With DFT-HSE06, we obtain for Hf4Pd2AgAu5 (I4mm, no. 107) (I4mm ordered phase, 10% dissimilar pairs) (remark: doubtful: it includes the strain energy of another functional's geometry) a total energy with respect to the I4mm configuration with 40% unlike-atom pairs of 6.699 meV/atom.